Calculated properties

crystal & case & theory & remark & free-surface segregation energy, ΔE$_{seg}$^FS, relative to substitutional solute in bulk Mo, for the lowest-energy site on either fracture surface (negative = segregation favored) [eV] \\
\hline
Au in bcc Mo at the Σ = 3 symmetric tilt boundary, GB plane (111), rotation axis [1$\bar{1}$0] & solute concentration at the boundary of 1 atom/0.69 nm² & r2SCAN meta-GGA & not checked against measurements & -2.16 \\